Computed values

hybrid DFT (HSE06) gives MgIn2Se3S [P1] (remark: doubtful: it includes the strain energy of another functional's geometry) an energy of mixing from MgIn2Se4 and MgIn2S4 in the I-4 structure of 1.951 meV/atom.